Relaxed structures from a DFT study of the gas-phase ligand exchange W((CH3)3CN)2(N(CH3)2)2 + Si2H6 → WH((CH3)3CN)2(N(CH3)2) + CH3N(CH3)SiH2SiH3

They can include metastable forms and fragments. Learned potentials proposed many of the starting structures.

The products' complex (12 C, 36 H, 4 N, 2 Si and 1 W atoms, singlet), relaxed in ωB97X-D3(BJ):
55
pbc="F F F"
W -0.304 0.081 -0.092
C -0.886 -3.474 1.528
H -1.619 -2.935 2.148
H -0.676 -4.447 2
H -1.336 -3.651 0.539
C 0.4 -2.646 1.383
C 1.003 -2.36 2.767
H 1.279 -3.299 3.273
H 0.277 -1.822 3.397
H 1.904 -1.734 2.672
C 1.412 -3.397 0.507
H 1.002 -3.544 -0.504
H 2.348 -2.826 0.42
H 1.647 -4.384 0.939
N 0.067 -1.389 0.769
C 3.274 0.35 0.307
H 2.894 -0.576 0.759
H 4.367 0.266 0.187
H 3.059 1.18 0.999
C 2.589 0.595 -1.044
C 2.859 -0.572 -2.003
H 3.938 -0.683 -2.196
H 2.476 -1.509 -1.574
H 2.346 -0.402 -2.963
C 3.086 1.912 -1.659
H 2.875 2.754 -0.981
H 4.173 1.877 -1.843
H 2.577 2.104 -2.616
N 1.16 0.71 -0.836
C -1.126 3.05 -1.295
H -1.658 3.742 -1.973
H -1.314 3.355 -0.261
H -0.045 3.109 -1.494
N -1.577 1.664 -1.494
C -1.401 1.288 -2.908
H -1.924 1.998 -3.573
H -0.328 1.279 -3.147
H -1.792 0.276 -3.082
C -0.25 2.423 1.872
H -0.933 3.229 2.208
H 0.417 2.832 1.102
H 0.377 2.142 2.742
N -0.989 1.281 1.364
C -1.796 0.677 2.408
H -1.176 0.325 3.257
H -2.355 -0.189 2.026
H -2.535 1.401 2.802
Si -3.788 -0.845 -0.75
H -3.57 -1.573 -2.025
H -5.255 -0.856 -0.463
H -3.109 -1.54 0.368
Si -3.245 1.411 -0.954
H -3.483 2.162 0.299
H -4.144 1.988 -2.001
H -1.189 -0.809 -1.31
